Calculated properties

formula & space group & functional & result \\
\hline
scandium bismuth sulfide ScBiS3 & P21/m & WC & CBM effective mass 0.72 m0 \\
CaCu2Te2 & P-3m1 & HSE06 & crystallographic density Dx 5.815 g/cm³; ⟨dNN⟩ 2.756 Å; a 4.385 Å; lattice parameter c 7.243 Å; mean bond length between the Ca site and its 12 nearest neighbours 3.421 Å \\